First-principles data

near-interface Si dangling bond with three C back-bonds at SiO2/4H-SiC(11-20), 0.8 Å into the 4H-SiC from interface 2, total charge +1, reaction: Si-H → bare Si + H in a nearby bond by r2SCAN meta-GGA (remark: one path at one site in one model; the same calculation in HSE06 missed its lab check) → energy of the transition state relative to the neutral passivated site alone and a hole at the valence edge of 4H-SiC 2.63 eV, energy of the final state relative to the neutral passivated site alone and a hole at the valence edge of 4H-SiC 2.29 eV